Crystal	Symmetry	System	Method	Remark	Highest phonon wavenumber at q = 0 (without LO–TO splitting) [cm^-1]
GeSe2 (germanium(IV) selenide)	I-42d	(110) in-plane biaxial strain of +1.5%	GGA-PBEsol	without LO-TO splitting	288
BaSr3Mg2As4	Cm	+0.75% uniaxial strain along [001]	r²SCAN	without LO-TO splitting	276